Simulation summary

Calculations on a single gas-phase pair of neutral Be and Al atoms (spin-polarized (unrestricted), lowest state found) with scalar-relativistic ωB97M-V (remark: unlike r2SCAN's) yield a net number of unpaired spins (0.7 Å apart) of 1, a net number of unpaired spins (0.8 Å apart) of 1, a net number of unpaired spins (0.9 Å apart) of 1, a net number of unpaired spins (1 Å apart) of 1, a net number of unpaired spins (1.1 Å apart) of 1 and a net number of unpaired spins (1.8 Å apart) of 1.
Calculations on a single gas-phase pair of neutral Ag and Hg atoms (spin-polarized (unrestricted), lowest state found) with scalar-relativistic Hartree-Fock (remark: unlike r2SCAN's) yield a net number of unpaired spins (0.5 Å apart) of 3 and a net number of unpaired spins (1.3 Å apart) of 3.
With scalar-relativistic MP2, we obtain for an isolated pair of neutral F and K atoms (lowest electronic state found, spin-unrestricted) (remark: unlike r2SCAN's) a net number of unpaired spins (0.125 Å apart) of 2, a net number of unpaired spins (0.15 Å apart) of 2, a net number of unpaired spins (0.2 Å apart) of 2, a net number of unpaired spins (0.25 Å apart) of 2, a net number of unpaired spins (0.3 Å apart) of 2 and a net number of unpaired spins (0.35 Å apart) of 2.
With scalar-relativistic LDA, we obtain for an isolated pair of neutral Ti and La atoms (lowest electronic state found, spin-unrestricted) (remark: unlike r2SCAN's) a net number of unpaired spins (2.2 Å apart) of 1.
Calculations on a single gas-phase pair of neutral B and Sc atoms (spin-polarized (unrestricted), lowest state found) with scalar-relativistic PBE0 (remark: unlike r2SCAN's) yield a net number of unpaired spins (0.2 Å apart) of 0.00.
With scalar-relativistic Hartree-Fock, we obtain for a single gas-phase pair of neutral S and Nb atoms (spin-polarized (unrestricted), lowest state found) (remark: unlike r2SCAN's) a net number of unpaired spins (0.2 Å apart) of 3, a net number of unpaired spins (1 Å apart) of 5, a net number of unpaired spins (1.1 Å apart) of 5 and a net number of unpaired spins (1.2 Å apart) of 5.
Calculations on a single gas-phase pair of neutral Co and Rb atoms (spin-polarized (unrestricted), lowest state found) with scalar-relativistic PBE0 (remark: unlike r2SCAN's) yield a net number of unpaired spins (1.6 Å apart) of 2.
Calculations on a single gas-phase pair of neutral O and Xe atoms (spin-polarized (unrestricted), lowest state found) with scalar-relativistic r2SCAN yield a net number of unpaired spins (0.2 Å apart) of 2, a net number of unpaired spins (0.25 Å apart) of 2, a net number of unpaired spins (0.3 Å apart) of 0.00, a net number of unpaired spins (0.35 Å apart) of 0.00, a net number of unpaired spins (0.4 Å apart) of 0.00 and a net number of unpaired spins (0.45 Å apart) of 0.00.
Calculations on an isolated pair of neutral Y and Lu atoms (lowest electronic state found, spin-unrestricted) with scalar-relativistic LDA (remark: unlike r2SCAN's) yield a net number of unpaired spins (1.2 Å apart) of 0.00, a net number of unpaired spins (1.8 Å apart) of 0.00 and a net number of unpaired spins (2.2 Å apart) of 0.00.
With scalar-relativistic LDA, we obtain for a single gas-phase pair of neutral Be and Ar atoms (spin-polarized (unrestricted), lowest state found) (remark: unlike r2SCAN's) a net number of unpaired spins (0.7 Å apart) of 0.00.
With scalar-relativistic r2SCAN, we obtain for a single gas-phase pair of neutral As and La atoms (spin-polarized (unrestricted), lowest state found) a net number of unpaired spins (1.3 Å apart) of 2, a net number of unpaired spins (1.4 Å apart) of 2, a net number of unpaired spins (1.5 Å apart) of 2, a net number of unpaired spins (2 Å apart) of 0.00 and a net number of unpaired spins (2.2 Å apart) of 0.00.
With scalar-relativistic Hartree-Fock, we obtain for a single gas-phase pair of neutral Y and I atoms (spin-polarized (unrestricted), lowest state found) (remark: unlike r2SCAN's) a net number of unpaired spins (0.35 Å apart) of 4, a net number of unpaired spins (1.1 Å apart) of 2, a net number of unpaired spins (1.2 Å apart) of 4, a net number of unpaired spins (1.3 Å apart) of 4, a net number of unpaired spins (1.4 Å apart) of 4 and a net number of unpaired spins (1.6 Å apart) of 0.00.
With scalar-relativistic r2SCAN, we obtain for a single gas-phase pair of neutral Co and Au atoms (spin-polarized (unrestricted), lowest state found) (remark: spin-contaminated, so the true ground state's may differ) a net number of unpaired spins (1.1 Å apart) of 2, a net number of unpaired spins (1.4 Å apart) of 2 and a net number of unpaired spins (1.5 Å apart) of 2.
With scalar-relativistic r2SCAN, we obtain for a single gas-phase pair of neutral O and Mn atoms (spin-polarized (unrestricted), lowest state found) a net number of unpaired spins (0.125 Å apart) of 3, a net number of unpaired spins (0.15 Å apart) of 3, a net number of unpaired spins (0.2 Å apart) of 1, a net number of unpaired spins (0.25 Å apart) of 1, a net number of unpaired spins (0.3 Å apart) of 1 and a net number of unpaired spins (0.35 Å apart) of 1.
Calculations on an isolated pair of neutral Br and Hg atoms (lowest electronic state found, spin-unrestricted) with scalar-relativistic r2SCAN yield a net number of unpaired spins (0.8 Å apart) of 1, a net number of unpaired spins (0.9 Å apart) of 1, a net number of unpaired spins (1 Å apart) of 1, a net number of unpaired spins (1.1 Å apart) of 1, a net number of unpaired spins (1.2 Å apart) of 1 and a net number of unpaired spins (1.3 Å apart) of 1.
With scalar-relativistic ωB97M-V, we obtain for a free pair of neutral osmium atoms (spin-polarized (unrestricted), lowest state found) (remark: unlike r2SCAN's) a net number of unpaired spins (0.6 Å apart) of 0.00, a net number of unpaired spins (0.7 Å apart) of 4, a net number of unpaired spins (0.8 Å apart) of 4, a net number of unpaired spins (0.9 Å apart) of 4 and a net number of unpaired spins (2 Å apart) of 2.
With scalar-relativistic Hartree-Fock, we obtain for a single gas-phase pair of neutral Rh and Xe atoms (spin-polarized (unrestricted), lowest state found) (remark: unlike r2SCAN's) a net number of unpaired spins (0.35 Å apart) of 3, a net number of unpaired spins (0.4 Å apart) of 3, a net number of unpaired spins (0.45 Å apart) of 3, a net number of unpaired spins (2.4 Å apart) of 3 and a net number of unpaired spins (2.6 Å apart) of 3.
With scalar-relativistic Hartree-Fock, we obtain for a single gas-phase pair of neutral Ne and Zr atoms (spin-polarized (unrestricted), lowest state found) (remark: unlike r2SCAN's) a net number of unpaired spins (0.6 Å apart) of 2, a net number of unpaired spins (0.8 Å apart) of 4, a net number of unpaired spins (0.9 Å apart) of 4, a net number of unpaired spins (1 Å apart) of 4, a net number of unpaired spins (1.1 Å apart) of 2 and a net number of unpaired spins (1.2 Å apart) of 2.
With scalar-relativistic r2SCAN, we obtain for an isolated pair of neutral Cl and Zr atoms (lowest electronic state found, spin-unrestricted) a net number of unpaired spins (0.6 Å apart) of 1, a net number of unpaired spins (0.7 Å apart) of 1, a net number of unpaired spins (0.8 Å apart) of 1, a net number of unpaired spins (0.9 Å apart) of 1, a net number of unpaired spins (1 Å apart) of 3 and a net number of unpaired spins (1.1 Å apart) of 1.
With scalar-relativistic LDA, we obtain for a single gas-phase pair of neutral Tc and Ir atoms (spin-polarized (unrestricted), lowest state found) (remark: unlike r2SCAN's) a net number of unpaired spins (0.35 Å apart) of 2 and a net number of unpaired spins (0.6 Å apart) of 4.
With scalar-relativistic PBE0, we obtain for a single gas-phase pair of neutral Rb and Ru atoms (spin-polarized (unrestricted), lowest state found) (remark: unlike r2SCAN's) a net number of unpaired spins (0.35 Å apart) of 3 and a net number of unpaired spins (2.2 Å apart) of 1.
With scalar-relativistic Hartree-Fock, we obtain for a single gas-phase pair of neutral Mn and In atoms (spin-polarized (unrestricted), lowest state found) (remark: unlike r2SCAN's) a net number of unpaired spins (1.2 Å apart) of 6, a net number of unpaired spins (1.3 Å apart) of 8, a net number of unpaired spins (1.4 Å apart) of 8, a net number of unpaired spins (1.5 Å apart) of 8, a net number of unpaired spins (1.8 Å apart) of 8 and a net number of unpaired spins (2 Å apart) of 8.
With scalar-relativistic ωB97M-V, we obtain for an isolated pair of neutral In and Hf atoms (lowest electronic state found, spin-unrestricted) (remark: unlike r2SCAN's) a net number of unpaired spins (1 Å apart) of 3 and a net number of unpaired spins (1.6 Å apart) of 1.
Calculations on an isolated pair of neutral Y and Hg atoms (lowest electronic state found, spin-unrestricted) with scalar-relativistic MP2 (remark: unlike r2SCAN's) yield a net number of unpaired spins (0.4 Å apart) of 1 and a net number of unpaired spins (2.4 Å apart) of 1.
With scalar-relativistic r2SCAN, we obtain for an isolated pair of neutral Mn and Ni atoms (lowest electronic state found, spin-unrestricted) a net number of unpaired spins (2 Å apart) of 5.
Calculations on an isolated pair of neutral Ni and Br atoms (lowest electronic state found, spin-unrestricted) with scalar-relativistic r2SCAN yield a net number of unpaired spins (2 Å apart) of 1.
Calculations on a single gas-phase pair of neutral Fe and Br atoms (spin-polarized (unrestricted), lowest state found) with scalar-relativistic LDA (remark: unlike r2SCAN's) yield a net number of unpaired spins (0.4 Å apart) of 1.
Calculations on a single gas-phase pair of neutral Cu and Re atoms (spin-polarized (unrestricted), lowest state found) with scalar-relativistic r2SCAN yield a net number of unpaired spins (0.9 Å apart) of 2, a net number of unpaired spins (1 Å apart) of 2, a net number of unpaired spins (1.1 Å apart) of 2, a net number of unpaired spins (1.2 Å apart) of 4, a net number of unpaired spins (1.3 Å apart) of 4 and a net number of unpaired spins (1.4 Å apart) of 4.
Calculations on a single gas-phase pair of neutral Cu and Ge atoms (spin-polarized (unrestricted), lowest state found) with scalar-relativistic r2SCAN yield a net number of unpaired spins (0.25 Å apart) of 1, a net number of unpaired spins (0.3 Å apart) of 1, a net number of unpaired spins (0.35 Å apart) of 3, a net number of unpaired spins (0.4 Å apart) of 3, a net number of unpaired spins (0.45 Å apart) of 1 and a net number of unpaired spins (0.5 Å apart) of 3.
With scalar-relativistic r2SCAN, we obtain for an isolated pair of neutral Be and Ca atoms (lowest electronic state found, spin-unrestricted) (remark: spin-contaminated, so the true ground state's may differ) a net number of unpaired spins (1.5 Å apart) of 2 and a net number of unpaired spins (2.8 Å apart) of 0.00.
Calculations on a free pair of neutral rubidium atoms (spin-polarized (unrestricted), lowest state found) with scalar-relativistic r2SCAN yield a net number of unpaired spins (3.5 Å apart) of 0.00.
With scalar-relativistic Hartree-Fock, we obtain for a single gas-phase pair of neutral Rb and W atoms (spin-polarized (unrestricted), lowest state found) (remark: unlike r2SCAN's) a net number of unpaired spins (0.35 Å apart) of 1, a net number of unpaired spins (1.2 Å apart) of 3, a net number of unpaired spins (1.5 Å apart) of 5 and a net number of unpaired spins (1.6 Å apart) of 5.